Calculated properties

The Sc–H complex (Sc_Hf–H_i) in monoclinic hafnium dioxide [#14] (lowest-energy configuration for each charge state) was studied in DD-r2SCAN (remark: the pair may not be bound; not checked against measurements), where its lowest diagonal component of the elastic dipole tensor in its principal axes, for charge state -2 and a Fermi level at the valence band edge (positive if it swells the crystal) equals -1.4 eV, its P_2 (principal elastic dipole components ordered P_1 ≤ P_2 ≤ P_3, positive = expansive), q = -2, E_F = E_VBM equals 4.2 eV and its largest elastic dipole eigenvalue at charge -2, Fermi energy at the valence-band maximum (positive if the lattice expands) equals 14.9 eV.

Within HSE06 hybrid DFT, the Al–B complex (Al_Si–B_Si) in 3C-silicon carbide [#216] (lowest-energy configuration for each charge state) (remark: not checked against measurements) is found to have a lowest diagonal component of the elastic dipole tensor in its principal axes, for charge state -1 and a Fermi level at the valence band edge (positive if it swells the crystal) of -6.7 eV, a P_2 (principal elastic dipole components ordered P_1 ≤ P_2 ≤ P_3, positive = expansive), q = -1, E_F = E_VBM of -2.8 eV and a largest elastic dipole eigenvalue at charge -1, Fermi energy at the valence-band maximum (positive if the lattice expands) of -1.7 eV.

Within HSE06 hybrid DFT, the Cl–Si complex (Cl_O–Si_Al) in α-aluminium oxide (lowest-energy configuration for each charge state) (remark: the pair may not be bound; not checked against measurements) is found to have a lowest diagonal component of the elastic dipole tensor in its principal axes, for charge state +2 and a Fermi level at the valence band edge (positive if it swells the crystal) of 7.6 eV, a P_2 (principal elastic dipole components ordered P_1 ≤ P_2 ≤ P_3, positive = expansive), q = +2, E_F = E_VBM of 10.4 eV and a largest elastic dipole eigenvalue at charge +2, Fermi energy at the valence-band maximum (positive if the lattice expands) of 30.7 eV.

Ga on Si's site next to interstitial Cu in alpha-quartz SiO2 [P3221] (in its lowest form at each charge) was studied in HSE06 hybrid DFT (remark: not checked against measurements), where its lowest principal value of the force dipole tensor at defect charge q = 0 (positive when it dilates the crystal) equals 2.1 eV, its second-largest principal component of the elastic dipole tensor for charge state 0 (positive if the defect expands the lattice) equals 3.4 eV and its largest principal value of the elastic dipole tensor in charge state 0 (positive for lattice expansion) equals 7.1 eV.